Calculations on a Cl atom (bonded to Si, and to Hf of the surface; accepting an H bond from O; one of 2 alike) of intact adsorbed SiCl4 on HfO2(001) (monoclinic, hydroxylated, bridging OH at 7.6 nm⁻²) (areal coverage of 0.95 per square nanometer) with r2SCAN on r2SCAN+rVV10 geometries yield a ground-state QTAIM charge of Cl of -0.72 e, an atoms-in-molecules (AIM) charge on Cl with the core vacancy present and its charge counted of -0.01 e, a Bader electron gain ΔN of the adsorbate in response to core ionization (overestimates the transferred charge) of 0.17 and a difference between the highest and lowest initial-state Cl 2p3/2 shifts of like atoms of 0.16 eV.

Calculations on a Cl atom (in Cl4Ta; bonded to Ta; one of 2 alike) of the adsorbed product of the step TaCl5 → TaCl4* + Cl* on clean Al(111) (areal coverage of 0.91 per square nanometer) with r2SCAN on r2SCAN+rVV10 geometries (remark: the product may have lower forms) yield a ground-state QTAIM charge of Cl of -0.59 e, an atoms-in-molecules (AIM) charge on Cl with the core vacancy present and its charge counted of -0.01 e and a Bader electron gain ΔN of the adsorbate in response to core ionization (overestimates the transferred charge) of 0.83.

Calculations on Cl bound to the Mo vacancy in Mo3Si [Pm-3n] (Cl with 6 Mo and 3 Si neighbors) with r2SCAN meta-GGA yield a QTAIM atomic charge q(Cl) of -0.80 e and a QTAIM atomic basin volume of Cl of 14.5 Å^3.

Calculations on a Cl atom (in Cl2OW; bonded to W, and to Al of the surface) of reacted WOCl4 (split into Cl2OW (on Al and O) and 2 × Cl (on Al)) on bare alpha-Al2O3 (0001) (areal coverage of 0.73 per square nanometer) with r2SCAN on r2SCAN+rVV10 geometries (remark: other products may be lower) yield a ground-state QTAIM charge of Cl of -0.70 e, an atoms-in-molecules (AIM) charge on Cl with the core vacancy present and its charge counted of 0.02 e and a Bader electron gain ΔN of the adsorbate in response to core ionization (overestimates the transferred charge) of 0.23.

Calculations on a Cl atom (in Cl3Nb; bonded to Nb, and to Si of the surface; Cl-Nb 2.91 Å, Cl-surface Si 2.13 Å) of reacted NbCl5 (split into Cl3Nb (on Ni and Si), Cl (on Si) and Cl (on Ni and Si)) on bare NiSi(010), in the setting Pnma, whose b is the shortest axis (coverage 0.89 per nm²) with r2SCAN on r2SCAN+rVV10 geometries (remark: the thin slab distorts; the surface is metastable, as it has a lower form; other products may be lower) yield a ground-state QTAIM charge of Cl of -0.72 e, an atoms-in-molecules (AIM) charge on Cl with the core vacancy present and its charge counted of -0.08 e and a Bader electron gain ΔN of the adsorbate in response to core ionization (overestimates the transferred charge) of 0.58.

With r2SCAN on r2SCAN+rVV10 geometries, we obtain for a Cl atom (bonded to 3 Rh of the surface) of the adsorbed product of the step MoOCl4 → MoOCl3* + Cl* on clean Rh(111) (areal coverage of 1.01 per square nanometer) (remark: the product may have lower forms) a ground-state QTAIM charge of Cl of -0.40 e, an atoms-in-molecules (AIM) charge on Cl with the core vacancy present and its charge counted of 0.00 e and a Bader electron gain ΔN of the adsorbate in response to core ionization (overestimates the transferred charge) of 0.68.

Calculations on a Cl atom (in Cl3Si; bonded to Si; Cl-Si 2.02 Å; one of 2 alike) of the adsorbed product of the step Si2Cl6 → SiCl3* + SiCl3* (SiCl3 = trichlorosilyl) on pristine AlN (10-10) facet (areal coverage of 1.08 per square nanometer) with r2SCAN on r2SCAN+rVV10 geometries (remark: the product may have lower forms) yield a ground-state QTAIM charge of Cl of -0.73 e, an atoms-in-molecules (AIM) charge on Cl with the core vacancy present and its charge counted of 0.01 e, a Bader electron gain ΔN of the adsorbate in response to core ionization (overestimates the transferred charge) of 0.18 and a difference between the highest and lowest initial-state Cl 2p3/2 shifts of like atoms of 0.11 eV.

With r2SCAN on r2SCAN+rVV10 geometries, we obtain for a surface Cl atom (bonded to Ru of the adsorbate; 2.3 Å above the adsorbate-free surface's top heavy atom) beside reacted RuO4 (split into ClO2Ru (with Cl from the slab, on Si) and 2 × O (on Si)) on Si(111) with a full monolayer of Cl, one bound to each top Si atom (areal coverage of 0.87 per square nanometer) (remark: other products may be lower; less sure, as electrons probably drifted into a level that the hole pulls down) an atoms-in-molecules (AIM) charge on Cl with the core vacancy present and its charge counted of 0.14 e.

Calculations on a Cl atom (in ClMoO2; bonded to Mo) of the adsorbed product of the step MoO2Cl2 → MoO2Cl* + Cl* on bare InAs(110) (coverage 0.64 per nm²) with r2SCAN on r2SCAN+rVV10 geometries (remark: the product may have lower forms; less sure, as electrons probably drifted into a level that the hole pulls down) yield an atoms-in-molecules (AIM) charge on Cl with the core vacancy present and its charge counted of 0.11 e and a Bader electron gain ΔN of the adsorbate in response to core ionization (overestimates the transferred charge) of 0.55.

Calculations on Cl_i diffusion in Ti2AlN [P63/mmc] (at the highest saddle for 3D diffusion, Cl coordinated by 3 Ti and 3 Al, host N displaced off lattice sites) with r2SCAN meta-GGA yield a QTAIM atomic charge q(Cl) of -1.38 e and a QTAIM atomic basin volume of Cl of 17.8 Å^3.

With r2SCAN on r2SCAN+rVV10 geometries, we obtain for a Cl atom (bonded to Si, and to Zr of the surface; accepting an H bond from O) of intact adsorbed Si(nPr)Cl3 on hydroxylated monoclinic ZrO2(-111), with 4.5 bridging OH per nm² (coverage 0.75 per nm²) (remark: partly dissociated, with a bond stretched by over 18%; at best metastable, as a reacted form is lower; a bond of the surface opens) a ground-state QTAIM charge of Cl of -0.76 e, an atoms-in-molecules (AIM) charge on Cl with the core vacancy present and its charge counted of -0.02 e and a Bader electron gain ΔN of the adsorbate in response to core ionization (overestimates the transferred charge) of 0.17.

With r2SCAN on r2SCAN+rVV10 geometries, we obtain for a Cl atom (in AlCl2; bonded to Al) of the adsorbed product of the step AlCl3 → AlCl2* + Cl* on bare Pt(111) (coverage 0.94 per nm²) (remark: the program warned about the relaxation's electronic state; the product may have lower forms) a ground-state QTAIM charge of Cl of -0.78 e, an atoms-in-molecules (AIM) charge on Cl with the core vacancy present and its charge counted of -0.03 e and a Bader electron gain ΔN of the adsorbate in response to core ionization (overestimates the transferred charge) of 0.48.

With r2SCAN on r2SCAN+rVV10 geometries, we obtain for a Cl atom (bonded to 3 Cu of the surface) of the adsorbed product of the step TaCl5 → TaCl4* + Cl* on clean Cu(111) (areal coverage of 1.14 per square nanometer) (remark: the product may have lower forms) a ground-state QTAIM charge of Cl of -0.53 e, an atoms-in-molecules (AIM) charge on Cl with the core vacancy present and its charge counted of -0.02 e and a Bader electron gain ΔN of the adsorbate in response to core ionization (overestimates the transferred charge) of 0.61.

With r2SCAN on r2SCAN+rVV10 geometries, we obtain for a Cl atom (in ClF; bonded to F, and to La of the surface) of reacted ClF3 (split into ClF (on La) and 2 × F (on La)) on bare (0001)-oriented slab of hexagonal La2O3 (areal coverage of 0.83 per square nanometer) (remark: other products may be lower) a ground-state QTAIM charge of Cl of 0.33 e.

Calculations on chlorine in an interstitial position in W2C [P-31m] (Cl at its preferred site, with 8 C and 6 W in its coordination shell) with r2SCAN meta-GGA yield a QTAIM atomic charge q(Cl) of -0.69 e and a QTAIM atomic basin volume of Cl of 13.4 Å^3.

With r2SCAN on r2SCAN+rVV10 geometries, we obtain for a Cl atom (in ClW; bonded to W) of reacted WCl5 (split into ClW (on Ta) and 4 × Cl (on Ta)) on clean Ta(110) (areal coverage of 0.81 per square nanometer) (remark: other products may be lower) a ground-state QTAIM charge of Cl of -0.59 e, an atoms-in-molecules (AIM) charge on Cl with the core vacancy present and its charge counted of 0.00 e and a Bader electron gain ΔN of the adsorbate in response to core ionization (overestimates the transferred charge) of 0.90.